Simulation summary

[PBEsol] intermetallic SrAlBi2 (space group P4/mmm, #123): elastic constant C33 = 61.78 GPa, elastic constant C44 = 25.88 GPa, highest zone-centre vibration of the computed cell = 159.5 cm⁻¹, Poisson's ratio (Hill average) = 0.295, longitudinal speed of sound in a polycrystal = 3.056 km/s, transverse speed of sound in a polycrystal = 1.648 km/s
[r²SCAN] intermetallic RhSnPb (space group Cmce, #64), (1+1) SL: volume = 22.0 Å³ per atom
[r2SCAN-L] intermetallic AgCu2InBi2 (space group P-4m2, #115): reflectance at 589 nm = 69.61 %, refractive index at 589 nm = 1.939, extinction coefficient at 589 nm = 4.109, refractive index at 193 nm = 0.817, extinction coefficient at 193 nm = 1.860
[r²SCAN] intermetallic Hf2Zr2RuRh3 (space group Cm, #8), (2+2) SL: density of states within about 0.4 eV of the Fermi level = 0.433 states/eV per atom